| Compound | Symmetry | Functional | Result |
|---|---|---|---|
| Pt3GaO8 | R-3m, no. 166 | r²SCAN+rVV10 | electrons per atom (filled shells, Pt 5d) 7.5; band centre from the Fermi level (filled shells, Pt 5d) -3.77 eV; electrons per atom (filled shells, Ga 4s) 0.6; band centre from the Fermi level (filled shells, Ga 4s) -5.41 eV; electrons per atom (filled shells, Ga 4p) 0.6; band centre from the Fermi level (filled shells, Ga 4p) -4.55 eV |
| Ba2IrO5 | Pnma, no. 62 | r²SCAN | electrons per atom (filled shells, Ba 5p) 5.9; band centre from the valence band top (filled shells, Ba 5p) -11.22 eV; electrons per atom (filled shells, Ir 5d) 6.1; band centre from the valence band top (filled shells, Ir 5d) -5.01 eV; electrons per atom (filled shells, O 2p) 5.0; band centre from the valence band top (filled shells, O 2p) -2.73 eV |
| Ti5AuAl2 | I4/mmm, no. 139 | r²SCAN | electrons per atom (filled shells, Ti 3d) 2.9; band centre from the Fermi level (filled shells, Ti 3d) -1.39 eV; electrons per atom (filled shells, Au 5d) 9.5; band centre from the Fermi level (filled shells, Au 5d) -5.31 eV; electrons per atom (filled shells, Al 3p) 2.5; band centre from the Fermi level (filled shells, Al 3p) -3.10 eV |
| La2Y2Ag | I4/mmm, no. 139 | r²SCAN | electrons per atom (filled shells, La 5d) 2.4; band centre from the Fermi level (filled shells, La 5d) -0.92 eV; electrons per atom (filled shells, La 4f) 0.1; band centre from the Fermi level (filled shells, La 4f) -0.59 eV; electrons per atom (filled shells, Y 4d) 2.0; band centre from the Fermi level (filled shells, Y 4d) -1.20 eV |
| La4AgGaO | Cmcm | r²SCAN | electrons per atom (filled shells, Ga 4s) 1.2; band centre from the Fermi level (filled shells, Ga 4s) -5.73 eV; electrons per atom (filled shells, Ga 4p) 2.3; band centre from the Fermi level (filled shells, Ga 4p) -1.14 eV; electrons per atom (filled shells, O 2p) 4.7; band centre from the Fermi level (filled shells, O 2p) -5.15 eV |
| MgRhZn2 | P4/mmm, no. 123 | r²SCAN | electrons per atom (filled shells, Rh 4d) 8.9; band centre from the Fermi level (filled shells, Rh 4d) -2.45 eV; electrons per atom (filled shells, Zn 3d) 10; band centre from the Fermi level (filled shells, Zn 3d) -7.71 eV |
| AgSe2O5 | Pbcn, no. 60 | r²SCAN | electrons per atom (filled shells, Ag 4d) 9.4; band centre from the valence band top (filled shells, Ag 4d) -2.74 eV; electrons per atom (filled shells, Se 4p) 2.1; band centre from the valence band top (filled shells, Se 4p) -5.20 eV; electrons per atom (filled shells, O 2p) 4.8; band centre from the valence band top (filled shells, O 2p) -3.25 eV |
| Sr3Ni2Sn4 | C2/m | r²SCAN | electrons per atom (filled shells, Ni 3d) 9.0; band centre from the Fermi level (filled shells, Ni 3d) -1.64 eV; electrons per atom (filled shells, Sn 5s) 1.6; band centre from the Fermi level (filled shells, Sn 5s) -7.35 eV; electrons per atom (filled shells, Sn 5p) 3.3; band centre from the Fermi level (filled shells, Sn 5p) -2.23 eV |
| BaCu3Ti4O12 | Im-3, no. 204 | r²SCAN+U | electrons per atom (filled shells, O 2p) 5.0; band centre from the valence band top (filled shells, O 2p) -2.59 eV |
| CaIrGaAl | Cmc21, no. 36 | r²SCAN | electrons per atom (filled shells, Al 3p) 2.2; band centre from the Fermi level (filled shells, Al 3p) -3.16 eV |
| La10Re2Br15 | P-1, no. 2 | r²SCAN+rVV10 | electrons per atom (filled shells, La 5d) 1.9; band centre from the valence band top (filled shells, La 5d) -3.14 eV; electrons per atom (filled shells, La 4f) 0.2; band centre from the valence band top (filled shells, La 4f) -2.54 eV; electrons per atom (filled shells, Re 5d) 6.0; band centre from the valence band top (filled shells, Re 5d) -1.83 eV |
| Sc4CuAl | Cm | r²SCAN | electrons per atom (filled shells, Sc 3d) 1.8; band centre from the Fermi level (filled shells, Sc 3d) -1.20 eV; electrons per atom (filled shells, Cu 3d) 9.6; band centre from the Fermi level (filled shells, Cu 3d) -3.48 eV; electrons per atom (filled shells, Al 3p) 2.8; band centre from the Fermi level (filled shells, Al 3p) -2.04 eV |